crystal  symmetry  case  method  remark  result
amorphous In-Zn-O with In:Zn = 1:5  -  O atom (bonded to 4 Zn at 1.92 to 2.02 Å) (the lower in coupling of 2 such), defect-free quenched configuration #2  HSE06 on r²SCAN geometries  such values missed their lab check; a learned potential made the glass  ¹⁷O quadrupole coupling constant (C_Q) -2.70 MHz
amorphous HfAl₂O₅ network  -  one H2O molecule, most stable site in a single supercell, center 0.94 Å from the nearest unperturbed host atom, shortest guest–host distance d(H–O) = 1.38 Å, static  r²SCAN+rVV10  a learned potential made the glass; bonds of the glass change; for the intact gas, which may also react with the glass; counted from a lower form of the glass  net molecular charge (Bader) -0.01 e; greatest distance between bonded atoms of the molecule 1.090 Å; max. glass-atom displacement 1.87 Å; strain energy stored in the glass 1.65 eV
Mo(110), with half a layer of O in threefold hollows (2×1)  -  reacted AlMe3 (split into C2H6Al (on O) and CH3 (on Mo)), coverage 0.89 per nm²  r²SCAN on r²SCAN+rVV10 geometries  other products may be lower  surface work function in the presence of the adsorbate 4.74 eV
diamond cubic Si  Fd-3m  Sn on Si's site next to interstitial C, charge -1, spin 1/2, about Cs symmetry, nucleus: Si with 3 Si at 2.34 to 2.37 Å and 1 Sn at 2.63 Å, 5.78 Å from the atom with the most spin  DFT-HSE06  probably depends on the cell's size  Voronoi spin population of the atom 0.060 electrons; spin-up minus spin-down s occupation in the atom's PAW sphere 0.010 electrons; local p-channel spin population (PAW-sphere projection) 0.020 electrons